DFT results

Calculations on the gas-phase dissociative electron attachment e⁻ + AlMe2(iBu) → AlMe(iBu)⁻ + CH3 with B2GP-PLYP-D3(BJ)//ωB97X-D3(BJ) (remark: not checked against measurements) yield an E_th (thermochemical, 0 K) of 2.55 eV.